First-principles data

[ωB97X-V] product complex of the gas-phase ligand exchange NiH(tmeda)Cl + SiH4 → NiH2(tmeda) + SiH3Cl, triplet; tmeda: tetramethylethylenediamine: additional inter-reactant Ni–Si bond distance = 2.59 Å, bond order (Mayer) of the additional Ni···Si bonding interaction between the reactants = 0.35, additional inter-reactant Ni–H bond distance = 1.84 Å, bond order (Mayer) of the additional Ni···H bonding interaction between the reactants = 0.22, net charge of the first reactant fragment from Hirshfeld population analysis = 0.11 e, net spin population (α − β) on the first reactant moiety = 1.88